First-principles data

Formula  Space group  System  Theory  Result
Ge₃C  P-4m2, No. 115  -  r²SCAN  lowest q = 0 optical phonon frequency ν_opt (minus sign if imaginary) 111.5 1/cm
Al4NP3  R3m  -  PET-MAD-S 1.6 (machine-learned potential)  lowest q = 0 optical phonon frequency ν_opt (minus sign if imaginary) 95.44 1/cm
VTa3Si4  Pmm2  -  PET-OMAD-S (machine-learned potential)  lowest q = 0 optical phonon frequency ν_opt (minus sign if imaginary) 66.77 1/cm
HfNbC₂  P-6m2, No. 187  -  PET-OMat-S (machine-learned potential)  lowest q = 0 optical phonon frequency ν_opt (minus sign if imaginary) 99.09 1/cm
Fe₂Co₃Pt₃  Fmmm, No. 69  -  EAM (force field)  lowest q = 0 optical phonon frequency ν_opt (minus sign if imaginary) 56.63 1/cm
Pb2InSbO6  P4/mmm  -  PET-MAD-S 1.6 (machine-learned potential)  lowest q = 0 optical phonon frequency ν_opt (minus sign if imaginary) -122.6 1/cm
Sr₃AsCl₃  Pm-3m, No. 221  in the unit cell of Sr₃PCl₃  GGA-PBEsol  lowest q = 0 optical phonon frequency ν_opt (minus sign if imaginary) 58.22 1/cm; average electronic part of the relative permittivity 4.657; zero-frequency electronic refractive index (directional average) 2.158; refractive index difference n_e − n_o 0.000
K₂Sn₂PSb  P3m1, No. 156  -  rev-vdW-DF2  lowest q = 0 optical phonon frequency ν_opt (minus sign if imaginary) 38.01 1/cm